Computed values

Q: What does transition-state theory on RPBE with r²SCAN+rVV10's prefactor give for a single Pd adatom at a square-microfacet (A-type) step on the Ir(111) surface (remark: the same calculation in r2SCAN+rVV10 missed its lab check on barriers)?
A: The hop-over (roll-over) step-descent rate per path at 25 °C is 780000 s⁻¹, the hop-over (roll-over) step-descent rate per path at 100 °C is 1.5e+07 s⁻¹, the hop-over (roll-over) step-descent rate per path at 250 °C is 4.4e+08 s⁻¹ and the hop-over (roll-over) step-descent rate per path at 400 °C is 2.8e+09 s⁻¹.

Q: What does transition-state theory on r²SCAN+rVV10 with PBEsol's prefactor give for a single Mn adatom at a square-microfacet (A-type) step on the Ru(0001) surface (remark: this method missed its lab check on barriers; the slab's magnetism may be an artefact)?
A: The hop-over (roll-over) step-descent rate per path at 25 °C is 220000 s⁻¹, the hop-over (roll-over) step-descent rate per path at 100 °C is 5.8e+06 s⁻¹, the hop-over (roll-over) step-descent rate per path at 250 °C is 2.4e+08 s⁻¹ and the hop-over (roll-over) step-descent rate per path at 400 °C is 1.9e+09 s⁻¹.

Task: estimate the transition-state theory on r²SCAN+rVV10 with PBEsol's prefactor result for a single Sn adatom at a square-microfacet (A-type) step on the Rh(111) surface (remark: this method missed its lab check on barriers; the slab's magnetism may be an artefact).
Answer: hop-over (roll-over) step-descent rate per path at 25 °C 31000 s⁻¹, hop-over (roll-over) step-descent rate per path at 100 °C 1.1e+06 s⁻¹, hop-over (roll-over) step-descent rate per path at 250 °C 6e+07 s⁻¹ and hop-over (roll-over) step-descent rate per path at 400 °C 5.6e+08 s⁻¹

Task: estimate the transition-state theory on RPBE with r²SCAN+rVV10's prefactor result for a single Zr adatom at a square-microfacet (A-type) step on the Ag(111) surface (remark: the same calculation in r2SCAN+rVV10 missed its lab check on barriers; the adatom is metastable, as it's lower once it enters or rearranges the surface; functionals disagree on its spin).
Answer: hop-over (roll-over) step-descent rate per path at 25 °C 0.36 s⁻¹, hop-over (roll-over) step-descent rate per path at 100 °C 130 s⁻¹, hop-over (roll-over) step-descent rate per path at 250 °C 100000 s⁻¹ and hop-over (roll-over) step-descent rate per path at 400 °C 4.3e+06 s⁻¹

Task: estimate the transition-state theory on RPBE with PBEsol's prefactor result for a single Sb adatom at a close-packed step of Ta(110) (remark: the same calculation in r2SCAN+rVV10 missed its lab check on barriers).
Answer: hop-over (roll-over) step-descent rate per path at 25 °C 0.0067 s⁻¹, hop-over (roll-over) step-descent rate per path at 100 °C 5.4 s⁻¹, hop-over (roll-over) step-descent rate per path at 250 °C 11000 s⁻¹ and hop-over (roll-over) step-descent rate per path at 400 °C 780000 s⁻¹